Calculated properties

compound & space group & system & method & result \\
\hline
In4Al3P3As4 & R3m, #160 & ε_biax = +1% in the (0001) plane & GFN1-xTB (tight binding) & energy relative to the unstrained cell 1.602 meV/atom; mean in-plane stress, positive in tension 1.026 GPa \\
GeBi2S2Te2 & - & two-dimensional crystal, uniaxial ΔL/L0 = +0.8% along the in-plane direction orthogonal to a shortest lattice vector & PET-OMat-S (machine-learned potential) & energy relative to the unstrained cell 0.195 meV/atom; uniaxial stress, positive in tension 0.383 N/m \\